Formula, Case, Functional, Remark, Result
clean GaN(10-10) slab, "band of the C-H stretch of CH3 bonded to N (one mode per cell) at the reacting site after the step Hf(NMe2)4 → Hf(NMe2)3* + NMe2*, in-plane cell area of 1.0 nm²", rev-vdW-DF2, the product may have lower forms, band position (harmonic approximation) 3011 cm^-1
reaction Hf(CH3)2Cp2* → Hf(cyclo[CCHCHCHCH])(CH3)2(Cp)* + H* on Hf/N-terminated HfN(100), -, harmonic transition-state theory on r2SCAN+rVV10//rev-vdW-DF2, the same calculation in rev-vdW-DF2 missed its lab check on barriers; the saddle has no imaginary mode on a rigid slab, "log10 kb (s⁻¹ per site, unit coverages) at 300 °C -11.4; log10 of the reactive sticking coefficient at 300 °C 0.0"